DFT results

Within DFT-HSE06, the Ta_i defect in 4H-carborundum (P63mc) (lowest formation energy configuration for each q) (remark: not checked against measurements) is found to have a relaxation volume ΔV_rel of the +2 charge state, Fermi energy at the valence band edge of 17.8 Å³, a relaxation volume for q = +2, E_F at the CBM of 18.6 Å³, a strain derivative of the defect formation energy, dE_f/dε, for biaxial tension in the (001) plane, q = +2, E_F at the VBM of -471 meV/%, a rate of change of the formation energy with uniaxial-stress tensile strain along [100], q = +2, Fermi energy at the valence band edge, lowest value over orientations of -200 meV/% and a strain coefficient of the formation energy (tension positive) for uniaxial loading along [100] with free lateral relaxation, most positive over orientations, charge +2, Fermi level at E_V of -179 meV/%.